First-principles data

Task: estimate the DFT (PBEsol) result for InRhTe2 (R-3m) (remark: without LO-TO splitting).
Answer: highest phonon wavenumber at q = 0 (without LO–TO splitting) 192 cm⁻¹

Task: estimate the r2SCAN meta-GGA result for the Hf-Au-In compound HfAuIn (F-43m).
Answer: bulk modulus K 127 GPa